Simulation summary

Formula & Space group & System & Functional & Result & experiment \\
\hline
Y3Sc2GaN6 & Cm & - & HSE06 hybrid DFT & theoretical width of the largest electronic gap close to E_F 1.687 eV; theoretical HOMO-LUMO gap 1.687 eV & - \\
Tl6SBr4 & P4/mnc & neutral Br vacancy, 44-atom cell & HSE06 hybrid DFT & theoretical width of the largest electronic gap close to E_F 1.845 eV; theoretical HOMO-LUMO gap 0.000 eV & - \\
AgCN4H4 & P-1 & neutral point defect Vac_H (site 3 of 4), 40-atom host supercell & B3PW91 & theoretical width of the largest electronic gap close to E_F 3.186 eV; theoretical HOMO-LUMO gap 3.186 eV; total magnetization of the cell 1 μB & - \\
calcite-type FeBO3 & R-3c & - & HSE06 hybrid DFT & theoretical width of the largest electronic gap close to E_F 3.603 eV; theoretical HOMO-LUMO gap 3.603 eV; largest atomic spin magnetic moment 4.244 μB & ordered moment = 4.7 μB (for Fe, 77 K) \\